According to PBEsol+DMFT, MgTiGa2 (space group P4/mmm) has a largest long-lived d-shell local moment in the paramagnetic state of 0.235 Bohr magnetons, a largest instantaneous d-shell magnetic moment of 1.690 Bohr magnetons and a QP mass enhancement of 1.268.
At the PBEsol+DMFT level, orthorhombic Y2PdSn intermetallic (space group Amm2) shows a largest long-lived d-shell local moment in the paramagnetic state of 0.010 Bohr magnetons, a largest instantaneous d-shell magnetic moment of 0.739 Bohr magnetons and a QP mass enhancement of 1.003.
According to PBEsol+DMFT, tetragonal MoPt intermetallic (space group P4/mmm) has a largest long-lived d-shell local moment in the paramagnetic state of 0.153 Bohr magnetons, a largest instantaneous d-shell magnetic moment of 1.771 Bohr magnetons and a QP mass enhancement of 1.116.
At the PBEsol+DMFT level, tetragonal strontium palladium phosphide SrPd2P4 (space group I4/mmm) shows a largest long-lived d-shell local moment in the paramagnetic state of 0.013 Bohr magnetons, a largest instantaneous d-shell magnetic moment of 0.717 Bohr magnetons and a QP mass enhancement of 1.016.
According to PBEsol+DMFT, WMoO4 (space group Cmmm) (-1.5% uniaxial strain along [001]) has a largest long-lived d-shell local moment in the paramagnetic state of 0.184 Bohr magnetons, a largest instantaneous d-shell magnetic moment of 1.669 Bohr magnetons and a QP mass enhancement of 1.155.
According to PBEsol+DMFT, rhombohedral Ca2RhPt3 intermetallic (space group R-3m) has a largest long-lived d-shell local moment in the paramagnetic state of 0.064 Bohr magnetons, a largest instantaneous d-shell magnetic moment of 1.123 Bohr magnetons and a QP mass enhancement of 1.058.
At the PBEsol+DMFT level, orthorhombic Ni2YGeAs (space group Fmm2) shows a largest long-lived d-shell local moment in the paramagnetic state of 0.042 Bohr magnetons, a largest instantaneous d-shell magnetic moment of 0.966 Bohr magnetons and a QP mass enhancement of 1.179.
At the PBEsol+DMFT level, hexagonal manganese germanide Mn2Ge (space group P6_3/mmc) shows a largest long-lived d-shell local moment in the paramagnetic state of 3.253 Bohr magnetons and a largest instantaneous d-shell magnetic moment of 3.470 Bohr magnetons.